Relaxed structures from a DFT study of Ba on Al's site in InAl7N8 (Cm)

They can include metastable forms and reference structures, such as a clean host or a free molecule. Learned potentials proposed many of the starting structures, and made any amorphous part.

A periodic cell (Al27BaIn4N32, charge -1), relaxed in DD-RSH-CAM with forces of up to 0.10 eV/Å left:
64
Lattice="-5.0701 6.3149 5.4776 5.0701 6.3149 -5.4776 -5.1002 6.3149 -5.4806" pbc="T T T"
Al 0.112 10.987 -8.224
Al -2.667 9.409 -7.352
N -0.751 9.511 -7.439
Al -2.667 15.851 -7.352
Ba -2.42 12.63 -7.337
N -3.028 6.315 -5.48
Al -0.033 6.315 -5.452
In 5.035 6.315 -5.478
N -3.179 9.494 -5.472
In -0.007 9.493 -5.486
N 2.094 9.551 -5.525
N -3.179 15.766 -5.472
N 1.92 6.315 -5.43
Al -5.13 9.47 -5.437
Al -5.13 15.79 -5.437
N -3.164 12.63 -5.045
Al -2.546 7.902 -4.585
Al 2.498 7.989 -4.579
N -0.706 7.788 -4.544
N -0.671 11.176 -4.463
N -5.771 7.996 -4.437
N -5.758 10.908 -4.44
Al -2.582 11.048 -4.419
Al -2.582 14.213 -4.419
N -5.758 14.353 -4.439
N -5.77 17.264 -4.437
N 1.69 4.377 -2.955
N 1.69 8.254 -2.955
N -3.083 4.646 -2.792
Al -0.111 4.693 -2.781
Al -0.111 7.937 -2.781
N -3.083 7.985 -2.792
Al -4.958 7.958 -2.747
Al -5.108 11.021 -2.709
Al -0.02 11.078 -2.712
Al -5.109 14.239 -2.709
N -3.207 11.002 -2.623
N -3.207 14.258 -2.623
N -0.719 6.315 -1.994
N -5.821 9.434 -1.961
N -0.744 12.63 -1.956
N -0.609 3.113 -1.789
Al -2.483 3.159 -1.821
N -4.983 6.315 -1.787
Al -2.785 6.315 -1.839
Al -2.483 9.472 -1.821
N -0.609 9.517 -1.789
Al -7.59 12.63 -1.813
N -5.67 12.63 -1.821
Al -2.631 12.63 -1.813
In -0.09 6.315 0.003
N -2.975 9.395 -0.047
In -5.077 9.452 -0.009
Al -4.94 6.315 0.112
N -3.031 6.315 0.117
Al -7.616 11.044 0.893
Al -2.572 10.957 0.898
N -5.776 11.158 0.933
Al -2.511 4.727 0.994
N -5.741 7.77 1.014
Al -2.511 7.903 0.994
N -3.18 4.821 2.782
N -3.18 7.81 2.782
Al -5.09 7.868 2.765

A periodic cell (Al27BaIn4N32, net moment 1 μB), relaxed in DD-RSH-CAM:
64
Lattice="-5.0701 6.3149 5.4776 5.0701 6.3149 -5.4776 -5.1002 6.3149 -5.4806" pbc="T T T"
Al 0.096 10.993 -8.241
N -0.749 9.509 -7.451
Al -2.656 9.413 -7.366
Al -2.657 15.848 -7.366
Ba -2.48 12.63 -7.172
Al -0.029 6.316 -5.462
N -3.173 9.5 -5.481
In 0.001 9.488 -5.505
N 2.099 9.536 -5.523
N -3.173 15.761 -5.481
N 1.923 6.316 -5.443
N -3.236 12.63 -4.876
N -0.697 7.791 -4.55
Al -2.54 7.891 -4.592
Al 2.51 7.968 -4.578
N -5.762 7.996 -4.459
N -0.677 11.18 -4.489
N -5.762 17.265 -4.459
N -5.755 10.902 -4.447
Al -2.549 10.953 -4.385
Al -2.549 14.308 -4.385
N -5.755 14.358 -4.448
N 1.728 4.43 -2.934
N 1.728 8.201 -2.934
N -3.091 4.65 -2.798
Al -0.091 4.694 -2.796
Al -0.091 7.937 -2.796
Al -4.974 7.953 -2.763
N -3.091 7.981 -2.799
Al -5.116 11.02 -2.711
Al -0.02 11.082 -2.724
Al -5.116 14.24 -2.711
N -3.208 11.008 -2.634
N -3.208 14.253 -2.634
N -0.706 6.316 -2.016
N -5.819 9.437 -1.973
N -0.741 12.63 -1.97
Al -2.78 6.316 -1.866
N -0.602 3.118 -1.81
Al -2.48 3.169 -1.82
N -5.041 6.316 -1.802
Al -2.48 9.462 -1.82
N -0.602 9.513 -1.81
Al -7.59 12.631 -1.828
N -5.67 12.63 -1.833
Al -2.621 12.63 -1.806
Al -0.03 3.149 0.028
In -0.214 6.315 -0.011
N -2.972 9.41 -0.046
In -5.069 9.458 -0.027
Al -0.03 9.482 0.028
N -8.09 12.631 -0.018
In -0.025 12.631 -0.016
Al -4.924 6.316 0.09
N -3.017 6.316 0.092
Al -2.56 10.978 0.9
Al -7.61 11.055 0.886
N -5.767 11.155 0.928
Al -2.517 4.713 0.988
N -5.747 7.766 0.989
Al -2.518 7.919 0.988
N -3.182 4.813 2.767
N -3.182 7.819 2.767
Al -5.09 7.864 2.753

A periodic cell (Al27BaIn4N32, charge +3), relaxed in DD-RSH-CAM with forces of up to 0.22 eV/Å left:
64
Lattice="-5.0701 6.3149 5.4776 5.0701 6.3149 -5.4776 -5.1002 6.3149 -5.4806" pbc="T T T"
Al 0.091 11.004 -8.222
N -0.763 9.522 -7.436
Al -2.588 9.277 -7.121
Ba -2.228 13.242 -6.86
N -3.623 11.47 -6.081
Al -0.007 6.315 -5.47
N 1.935 6.34 -5.497
In -5.043 6.358 -5.509
In 0.012 9.487 -5.474
N 2.096 9.551 -5.495
Al -5.085 15.813 -5.472
N -3.134 15.792 -5.512
N -3.185 9.173 -5.356
Al -5.138 9.391 -5.414
Al 2.503 7.974 -4.563
Al -2.469 7.746 -4.497
N -0.64 7.768 -4.543
Al -2.587 10.722 -4.501
N -5.728 10.896 -4.469
N -0.759 11.199 -4.526
N -5.684 14.376 -4.46
N -5.728 17.292 -4.462
N -5.795 7.954 -4.429
Al -2.428 14.689 -4.217
N 1.71 8.262 -2.935
N -3.068 4.614 -2.813
Al -4.921 7.986 -2.798
N -3.08 7.99 -2.753
Al -0.1 7.958 -2.783
Al -0.056 11.11 -2.752
Al -0.331 4.795 -2.668
Al -5.099 11.041 -2.739
N -3.19 11.043 -2.746
Al -5.116 14.248 -2.707
N -3.212 14.259 -2.657
N -0.869 6.409 -2.019
N -5.819 9.453 -1.985
Al -7.739 9.665 -1.955
N -0.721 12.657 -1.966
Al -2.467 9.48 -1.855
Al -2.593 12.649 -1.895
Al -7.571 12.658 -1.851
N -0.618 3.11 -1.809
Al -2.501 3.176 -1.757
N -4.954 6.319 -1.792
Al -2.842 6.344 -1.836
N -0.598 9.556 -1.8
N -5.656 12.637 -1.843
N 1.435 4.602 -1.711
In -5.041 9.477 -0.057
In -0.316 6.341 -0.049
N -2.953 9.476 -0.015
N -8.032 12.576 -0.036
Al -4.881 6.29 0.122
N -2.996 6.357 0.132
Al -2.365 11.093 0.538
Al -7.555 11.085 0.887
Al -2.499 4.733 0.981
N -5.78 7.776 0.975
Al -2.472 7.966 1
N -5.67 11.144 0.994
N -3.21 4.89 2.721
Al -5.071 7.876 2.76
N -3.171 7.91 2.755
